rhombohedral Cd4Hg3S6Se (space group R3m, no. 160) / PET-MAD-S 1.6 (machine-learned potential) / bulk modulus B0 56 GPa
rhombohedral Al2B2GaSb5 (space group R3m, no. 160), R3m configuration, 30% heteroatomic pairs / r2SCAN / average volume per atom 24.8 Å3/atom